Simulation summary

With HSE06 hybrid DFT, we obtain for near-interface H interstitial in the m-ZrO2(001)/a-SiO2 stack (0.9 Å inside a-SiO2 from interface 1, coordinated by 1 O (q = +1) or 1 Si (q = -1)) (remark: one site in one model; one charge is only metastable; the H stays a proton, with its electrons on the stack's own atoms; its depth differs with its charge; this method missed its lab check) a height of the +1/0 charge-state transition level above the valence band maximum of monoclinic ZrO2 of 5.45 eV, a thermodynamic transition level (+1/0) below the monoclinic ZrO2 CBM of -0.24 eV, a (+1/0) charge transition level above the VBM of amorphous SiO2 of 5.99 eV and a (+1/0) charge transition level below the CBM of amorphous SiO2 of 1.49 eV.